DFT results

| compound | expt. | method | remark | result |
|---|---|---|---|---|
| orthorhombic SrCaGe(001) covered by TiSi₂(010) (Fddd) | - | r2SCAN+rVV10 with HSE06 band edges | this method failed a lab check: a barrier's change between two metals on one substrate | Schottky barrier height for electrons 0.549 eV; Schottky barrier height for holes 0.308 eV |
| 1L SnSe contacted by VSe₂ | - | r2SCAN+rVV10 with HSE06 band edges | this method failed a lab check: a barrier's change between two contacts, against spectra | Schottky barrier height for electrons 1.42 eV; Schottky barrier height for holes 0.121 eV |
| tetragonal AgInS₂(101) covered by orthorhombic Cu₂SnTe₃(010), coincidence cell 2 | - | r2SCAN+rVV10 with HSE06 band edges | this method failed a lab check: a barrier's change between two metals on one substrate | Schottky barrier height for electrons 0.479 eV; Schottky barrier height for holes 0.975 eV |
| cubic ScF₃(100) covered by fcc Au(100) | - | r2SCAN+rVV10 with HSE06 band edges | this method failed a lab check: a barrier's change between two metals on one substrate | Schottky barrier height for electrons 1.89 eV; Schottky barrier height for holes 6.90 eV |
| Co(0001) in contact with quartz-structured SiO₂(0001) | - | r2SCAN+rVV10 with HSE06 band edges | - | Schottky barrier height for electrons 3.07 eV |
| P63/mmc C(0001) on Cmcm SnSe(010), fit 2 | - | r2SCAN+rVV10 with HSE06 band edges | this method failed a lab check: a barrier's change between two metals on one substrate | Schottky barrier height for electrons 0.506 eV; Schottky barrier height for holes -0.0166 eV |
| Fm-3m ZrN(100) on P4/nmm AgLaOS(001) | - | r2SCAN+rVV10 with HSE06 band edges | this method failed a lab check: a barrier's change between two metals on one substrate | Schottky barrier height for electrons 0.287 eV; Schottky barrier height for holes 2.11 eV |
| TiN(001) in contact with polar orthorhombic hafnia-structured HfO₂(110) | TiN on HfO2: Schottky barrier for electrons = 2.55 eV (film, thick HfO2 on thin SiO2, zero-field extrapolation, internal photoemission) | r2SCAN+rVV10 with HSE06 band edges | - | Schottky barrier height for electrons 1.99 eV |
| cubic YN(100) covered by bcc W(100) | - | r2SCAN+rVV10 with HSE06 band edges | this method failed a lab check: a barrier's change between two metals on one substrate | Schottky barrier height for electrons -0.220 eV; Schottky barrier height for holes 1.29 eV |
| cubic BP(111)B covered by rhombohedral Sb(0001) | - | r2SCAN+rVV10 with HSE06 band edges | this method failed a lab check: a barrier's change between two metals on one substrate | Schottky barrier height for electrons 1.41 eV; Schottky barrier height for holes 0.536 eV |
| M'-GdTaO₄(111̄) covered by body-centered tetragonal In(110) | - | r2SCAN+rVV10 with HSE06 band edges | this method failed a lab check: a barrier's change between two metals on one substrate; 4f levels left out | Schottky barrier height for electrons 1.14 eV; Schottky barrier height for holes 4.46 eV |
| 1L GeS contacted by In(101) | - | r2SCAN+rVV10 with HSE06 band edges | this method failed a lab check: a barrier's change between two contacts, against spectra | Schottky barrier height for electrons 0.852 eV; Schottky barrier height for holes 1.55 eV |
| hexagonal Al₅C₃N(0001) covered by hexagonal LaCu₂(0001) | - | r2SCAN+rVV10 with HSE06 band edges | this method failed a lab check: a barrier's change between two metals on one substrate | Schottky barrier height for electrons 0.866 eV; Schottky barrier height for holes 1.44 eV |
| Sn on AlGaSb2(001) | - | r2SCAN with HSE06 band edges | this method failed a lab check: a barrier's change between two contacts on one III–V crystal; this method failed a lab check: a barrier's change between two nitrides or other such compounds on Si or Ge | Schottky barrier height for electrons 0.0551 eV; Schottky barrier height for holes 0.793 eV |
| rhombohedral ZnCO₃(101̄4) covered by bcc Ta(100) | - | r2SCAN+rVV10 with HSE06 band edges | this method failed a lab check: a barrier's change between two metals on one substrate | Schottky barrier height for electrons 2.26 eV; Schottky barrier height for holes 3.58 eV |
| TiSi2-type RuAl₂(111) covered by rock-salt TbTe(100) | - | r2SCAN+rVV10 with HSE06 band edges | this method failed a lab check: a barrier's change between two metals on one substrate; 4f levels left out | Schottky barrier height for electrons 0.851 eV; Schottky barrier height for holes -0.258 eV |
| Pm-3m YZn(110) on F-43m AlAs(110) | - | r2SCAN+rVV10 with HSE06 band edges | this method failed a lab check: a barrier's change between two metals on one substrate | Schottky barrier height for electrons 0.542 eV; Schottky barrier height for holes 1.44 eV |
| tetragonal RuIn₃(101) covered by bcc Na(110) | - | r2SCAN+rVV10 with HSE06 band edges | this method failed a lab check: a barrier's change between two metals on one substrate | Schottky barrier height for electrons 0.387 eV; Schottky barrier height for holes 0.172 eV |
| 1L SnSe contacted by Sc(0001) | - | r2SCAN+rVV10 with HSE06 band edges | the sheet didn't stay whole; this method failed a lab check: a barrier's change between two contacts, against spectra | Schottky barrier height for electrons 0.803 eV; Schottky barrier height for holes 0.742 eV |
| tetragonal Cu₂CdSiTe₄(110) covered by hexagonal Cr₂AlC(0001) | - | r2SCAN+rVV10 with HSE06 band edges | this method failed a lab check: a barrier's change between two metals on one substrate | Schottky barrier height for electrons 0.524 eV; Schottky barrier height for holes 0.616 eV |
| Cr(110) in contact with BaO-terminated BaZrO₃(001) | - | r2SCAN+rVV10 with HSE06 band edges | - | Schottky barrier height for electrons 1.10 eV |
| orthorhombic CoAsS(010) covered by orthorhombic NiGe(001) | - | r2SCAN+rVV10 with HSE06 band edges | this method failed a lab check: a barrier's change between two metals on one substrate | Schottky barrier height for electrons 0.754 eV; Schottky barrier height for holes 1.03 eV |
| cubic SrZrO₃(100) covered by CsCl-type PrHg(100) | - | r2SCAN+rVV10 with HSE06 band edges | this method failed a lab check: a barrier's change between two metals on one substrate; 4f levels left out | Schottky barrier height for electrons 0.618 eV; Schottky barrier height for holes 4.23 eV |
| tetragonal Sr₃Ti₂O₇(001) covered by fcc Al(100) | - | r2SCAN+rVV10 with HSE06 band edges | this method failed a lab check: a barrier's change between two metals on one substrate | Schottky barrier height for electrons 0.0347 eV; Schottky barrier height for holes 3.42 eV |
| amorphous Y₀.₇Ti₀.₃O₁.₂N₀.₃/GaN stack | - | r2SCAN with hybrid band edges | a learned potential made the glass; this method failed a lab check: barrier for electrons | conduction-band offset ΔEc (insulator minus the semiconductor) 1.04 eV |
| 1L WS₂ contacted by TaSe₂ | - | r2SCAN+rVV10 with HSE06 band edges | this method failed a lab check: a barrier's change between two contacts, against spectra | Schottky barrier height for electrons 1.67 eV; Schottky barrier height for holes 0.400 eV |
| Im-3m V(110) on Ia-3 Gd2O3(110), fit 2 | - | r2SCAN+rVV10 with HSE06 band edges | this method failed a lab check: a barrier's change between two metals on one substrate; 4f levels left out | Schottky barrier height for electrons 0.917 eV; Schottky barrier height for holes 4.47 eV |
| Fm-3m Ag(100) on P4/nmm CaHI(001) | - | r2SCAN+rVV10 with HSE06 band edges | this method failed a lab check: a barrier's change between two metals on one substrate | Schottky barrier height for electrons 0.844 eV; Schottky barrier height for holes 3.07 eV |
| orthorhombic Ta₃N₅(110) covered by fcc Rh(100) | - | r2SCAN+rVV10 with HSE06 band edges | this method failed a lab check: a barrier's change between two metals on one substrate | Schottky barrier height for electrons 0.725 eV; Schottky barrier height for holes 1.51 eV |
| monolayer HfSe2 on IrO2(110) | - | r2SCAN+rVV10 with HSE06 band edges | this method failed a lab check: a barrier's change between two contacts, against spectra | Schottky barrier height for electrons 0.867 eV; Schottky barrier height for holes 0.269 eV |
| orthorhombic CaSc₂O₄(100) covered by WC-type MoP(101̄0), coincidence cell 4 | - | r2SCAN+rVV10 with HSE06 band edges | this method failed a lab check: a barrier's change between two metals on one substrate | Schottky barrier height for electrons 1.97 eV; Schottky barrier height for holes 3.23 eV |
| rhombohedral GaF₃(101̄4) covered by cubic NiAl(110) | - | r2SCAN+rVV10 with HSE06 band edges | this method failed a lab check: a barrier's change between two metals on one substrate | Schottky barrier height for electrons 1.67 eV; Schottky barrier height for holes 6.10 eV |